Compound, Symmetry, Case, Theory, Remark, Result
VPtB, No. 63, -, mBEEF, -, density of states within about 0.2 eV of the Fermi level 0.576 states/eV per atom
RhAl4Ge(110) surface, No. 141, 6.3 Å thick film, DFT-r2SCAN, -, density of states within about 0.2 eV of the Fermi level 0.403 states/eV per atom
SnGe4C, Cm, "(010) surface, 5.7 Å film", DFT (LDA), -, density of states within about 0.2 eV of the Fermi level 0.533 states/eV per atom
Fe3Si4(001) surface, No. 12, 13.3 Å thick film, DFT-r2SCAN, -, density of states within about 0.2 eV of the Fermi level 0.462 states/eV per atom; spin polarisation near the Fermi level -20.01 %; largest spin moment on one atom 2.115 μB
Ga3AlN2As2, No. 8, -, r2SCAN+SOC, -, density of states within about 0.2 eV of the Fermi level 0.101 states/eV per atom
Nb3CN2(110) surface, No. 4, 8.8 Å thick film, TASK, -, density of states within about 0.2 eV of the Fermi level 0.383 states/eV per atom
Mn2IrN, P-6m2, -, DFT-HSE06, "doubtful: a missing or small moment may come from starting with too little spin, or none", density of states within about 0.2 eV of the Fermi level 0.704 states/eV per atom
Rh4Al, I4/m, "(110) surface, 4.2 Å film", DFT-r2SCAN, -, density of states within about 0.2 eV of the Fermi level 1.379 states/eV per atom
La2Rh2Pd(100) surface, No. 71, 9.1 Å thick film, vdW-DF2, -, density of states within about 0.2 eV of the Fermi level 0.675 states/eV per atom
V6W5Mo, Immm, "(001) surface, 12.9 Å film", DFT-PBEsol, -, density of states within about 0.2 eV of the Fermi level 0.881 states/eV per atom
Ti4Mo(100) surface, No. 87, 10.7 Å thick film, r2SCAN+D3(BJ)-ATM, -, density of states within about 0.2 eV of the Fermi level 1.476 states/eV per atom
HfZrMoIr(110) surface, No. 216, 11.5 Å thick film, DFT (LDA), -, density of states within about 0.2 eV of the Fermi level 0.984 states/eV per atom